DFT results

## Fr₂In₂I₃Br (No. 6)
mTASK results
average electron effective mass: 0.58 m₀

## PbCd4Te2Se3 (Cm)
r²SCAN results
average electron effective mass: 0.44 m₀

## KN₃ (No. 166)
mBEEF results
average electron effective mass: 0.98 m₀

## HgBe₄SSe₄ (No. 160)
r2SCAN+rVV10 results
average electron effective mass: 0.31 m₀

## Pb₅S₄Se (No. 166)
HISS+SOC results
remark: doubtful
average electron effective mass: 0.08 m₀

## BaBe₂P₂ (No. 139)
r²SCAN results
average electron effective mass: 0.52 m₀

## Cs2KNa3H4F2 (C2)
GGA-PBEsol results
average electron effective mass: 0.69 m₀

## Lu₂Zr₂S₇ (No. 227)
TASK results
average electron effective mass: 0.42 m₀